DFT results

When the point defect Re(Hf) in hafnium diboride (HfB2) (space group P6/mmm) is calculated with DFT (r2SCAN), the Bader charge on Re is 0.48 e, the magnetic moment on the Re atom is 0 μ_B, the Ω_rel is -4.8 Å3, the closest Re-B contact is 2.49 Å and the closest Re-Hf contact is 3.13 Å.
We ran DFT (r2SCAN) on vacancy-mediated migration of rhenium in RuTi (space group Pm-3m) (on Ti's site, paired with a vacancy of Ti) and found that its Bader charge on Re at the saddle point is 0.15 e, its transition-state rhenium magnetic moment is 0.59 μ_B, its transition-state relaxation volume is 0.5 Å3 and its d_min(Re-Ru) at the TS is 2.39 Å.